Calculated properties

## SnLa<sub>2</sub>SrO<sub>6</sub> in R3, #146, under biaxial strain of +2% in the (0001) plane, other dimensions fixed
HSE results
mean electron effective mass: 0.49 electron masses

## C18H12N4 in P-1, at 2 GPa
HISS results
remark: doubtful
hole mass (harmonic mean over directions): 0.595 m_e

## Hg<sub>5</sub>MgSeTe<sub>5</sub> in P3m1, #156, under uniaxial strain of -2.25% in the [1-100] direction
MS1 results
refractive index at 193 nm: 1.498
extinction coefficient at 193 nm: 2.156

## Ga<sub>4</sub>Fe<sub>5</sub>Si in P4/mmm, #123
HSE results
net magnetic moment: 0.71 μB per atom

## PbNiLuLi in F-43m, #216, biaxially strained by +1% in the (001) plane
MS-B86bl results
energy relative to the unstrained cell: 1.281 meV/atom
mean in-plane stress, positive in tension: 1.602 GPa

## NiPd<sub>2</sub> in P-3m1, #164
WC results
volume: 13.5 Å³ per atom

## GdKSSe in R3m, #160, lattice fixed to that of KLaSSe
r²SCAN results
largest spin moment on one atom: 6.770 μB

## CrBaPO<sub>6</sub> in P312, #149
PBEsol+SOC results
largest spin moment on one atom: 1.063 μB
largest orbital moment on one atom, in size: 0.007 μB

## Sr<sub>2</sub>GeO<sub>4</sub> (strontium orthogermanate) in Fddd, #70
r²SCAN results
longest distance from O to its first shell of neighbours: 1.771 Å

## AlNi<sub>5</sub>Se<sub>2</sub> in I4/mmm, #139, under biaxial strain of +2.25% in the (001) plane, other dimensions fixed
r2SCAN+D3(BJ) results
calculated band gap: 0.00 eV

## CuV<sub>3</sub>N in Pm-3m, #221
LDA results
bulk modulus: 252 GPa

## Ca<sub>3</sub>BaS<sub>4</sub> in Cmmm, #65, Cmmm-ordered
HSE results
lattice constant a: 8.354 Å
lattice constant b: 11.79 Å
lattice constant c: 4.161 Å
density: 3.126 g/cm³
mean distance to the nearest neighbour: 2.896 Å